Simulation summary

According to AM05, the (010) surface of CrCo2 (Cmcm) (6.4 Å film) has a work function of 4.81 eV. At the DFT-PBEsol level, the (110) surface of Pd2AgGa (P4/mmm) (6.2 Å film) shows a work function of 4.62 eV. At the GAM level, the (110) surface of MgZrZn2 (Fm-3m) (11.5 Å film) shows a work function of 4.16 eV. At the DFT-PBEsol level, a (001) film of MgCu4P2 (about 9 Å thick (on the ordered crystal's own axes), with Ca for the outermost Mg) shows a work function of 4.22 eV. At the OFR2 level, the (100) surface of YNiP2 (I-4m2) (9.4 Å film) shows a work function of 3.87 eV. At the mBEEF level, phosphorus substituting for selenium (site 2 of 9) in a sheet of HfSn4SSe9 (site fraction 1/18) (remark: doubtful) shows a work function of 6.22 eV. At the DFT (r2SCAN) level, ordered Cs0.5K0.5PtO2 (0 1 0) (Amm2) (10.2 Å slab) (remark: doubtful) shows a work function of 3.45 eV. At the DFT-PBEsol level, the (10-10) surface of La2Fe3 (P-3m1) (3.5 Å film) shows a work function of 3.47 eV. At the hybrid DFT (HSE06) level, Mo5Ir4Ni (1 0 1) (P4/mmm) (10.8 Å slab) shows a work function of 4.37 eV. At the TM level, Pt2Cu (0 0 1) (Cmcm) (9.7 Å slab) shows a work function of 5.39 eV. According to DFT (r2SCAN), BaPtIn3 (1 0 0) (P4/nmm) (4.8 Å slab) has a work function of 3.15 eV. According to r2SCAN+SOC, Ca3PtGa3Sn2 (10-10) (P-62m) (6.2 Å slab) has a work function of 3.57 eV.